DFT results

monoclinic Ba3 Ga3 Mn3 Pd1 Pt2 (Cm, monoclinic) was studied in HSE12s, where its DOS near EF (about ±0.4 eV) equals 0.422 states/eV per atom, its spin polarization around the Fermi energy equals 6.37 % and its largest local magnetic moment (spin contribution) equals 4.479 μ_B. Within GGA-PBEsol, Zn incorporated on the Mg sublattice (Zn_{Mg}) (next to 4 Ag and 2 Mg) in monoclinic Ag2 Mg3 Sr2 (C2/m, monoclinic) (1 out of 12) is found to have a DOS near EF (about ±0.4 eV) of 0.540 states/eV per atom.